First-principles data

monoclinic HfO2, H_i-La_Hf complex, μ_tot(q = +2) = 2 μB, μ_tot(q = +1) = 1 μB by HISS + one-dimensional multiphonon theory with HSE06 coupling (remark: the same atoms are lower as another defect; the host also self-traps holes; from an extrapolated curve; such values missed their lab check badly, and real capture can be far faster) → direct multiphonon hole capture cross-section at room temperature, charge state +1 2.1e-17 cm²
β-Si3N4 (P63/m), Sb on N's site, on the N site with 3 Si neighbours at a mean 1.74 Å, net spin 0 μB at charge +2 and 1 μB at charge +1, in a metastable form at charge +2 by DD-r²SCAN + one-dimensional multiphonon theory with HSE06 coupling (remark: it has rearranged away from the named sites; one charge is never the lowest (negative U); depends on where the coupling is taken; such values missed their lab check badly, and real capture can be far faster) → direct multiphonon hole capture cross-section at room temperature, charge state +1 3.8e-21 cm²
wurtzite GaN (P63mc), Si on N's site, net spin 1 μB at charge +2 and 2 μB at charge +1, in a metastable form at charge +1 by HISS + one-dimensional multiphonon theory with HSE06 coupling (remark: it has rearranged away from the named sites; one charge is never the lowest (negative U); the same atoms are lower as another defect; from an extrapolated curve; such values missed their lab check badly, and real capture can be far faster) → direct multiphonon-emission cross section for conduction-band electron capture at room temperature, q = +2 7e-14 cm²
4H-SiC (P63mc), W on Si's site, on the quasi-cubic site of Si, net spin 0 μB at charge +2 and 1 μB at charge +1 by HSE06 + one-dimensional multiphonon theory (remark: from an extrapolated curve; other routes probably dominate; such values missed their lab check badly, and real capture can be far faster) → direct multiphonon-emission cross section for conduction-band electron capture at room temperature, q = +2 1.7e-24 cm², direct multiphonon-emission cross section for conduction-band electron capture at 150 K, q = +2 1.6e-24 cm², direct multiphonon-emission cross section for conduction-band electron capture at 450 K, q = +2 4.3e-24 cm², electron capture coefficient C_n at room temperature by direct multiphonon capture, initial charge state +2 3.3e-17 cm³/s, activation energy of the electron capture cross-section near 300 K, charge state +2 0.03 eV
diamond cubic Si, Na_i-Pt_Si complex, μ_tot(q = 0) = 1 μB, μ_tot(q = -1) = 0 μB by HISS + one-dimensional multiphonon theory with HSE06 coupling (remark: the spin is unsure; such values missed their lab check badly, and real capture can be far faster) → direct multiphonon-emission cross section for conduction-band electron capture at room temperature, q = 0 2.9e-16 cm²
GaInO4Zn (P2/m), V_O-N_O complex, cation-ordered structure, O site coordinated by 2 Ga + 2 Zn (mean distance 1.99 Å) and O site coordinated by 2 Ga + 2 Zn (mean distance 1.99 Å), total magnetic moment 1 μB for q = +2 and 0 μB for q = +1, metastable configuration at q = +2 by r²SCAN + one-dimensional multiphonon theory with HSE06 coupling (remark: the pair isn't bound at some charges; one charge would lose its carrier to a band; such values missed their lab check badly, and real capture can be far faster) → direct multiphonon hole capture cross-section at room temperature, charge state +1 9.3e-23 cm²